First-principles data

We ran HSE06 (relaxed in HSE06) on interstitial O in amorphous In-Ga-Zn-O with an In:Ga:Zn atomic ratio of 4:2:3 (at a site where it rests at charge 0 as a peroxide ion, with O bonded to Ga at 1.92 Å, Zn at 2.08 Å, and O bonded to Zn at 1.94 Å, Zn at 1.99 Å) (remark: a learned potential made the glass; not checked against measurements, and a related check on crystals missed; one site in one model) and found that its E_c − ε(1-/0) is 0.43 eV, its E_c − ε(2-/1-) is 1.26 eV, its ε(2-/0) − E_v is 1.45 eV, its ε(1-/0) − E_v is 1.86 eV and its ε(2-/1-) − E_v is 1.04 eV.
We ran r2SCAN+rVV10 on MoOCl4 adsorbed on alpha-cristobalite SiO2(101) with 4.9 surface hydroxyls per nm² present as single silanols (1.63 nm² cell) and found that its change in the surface-normal dipole moment per cell on adsorption, positive if its positive end is on the vacuum side is -0.24 e Å, its ZPE correction to the adsorption energy is 0.03 eV and its molar entropy of adsorption (harmonic) at 250 °C and 1 bar is -180 J/(mol K).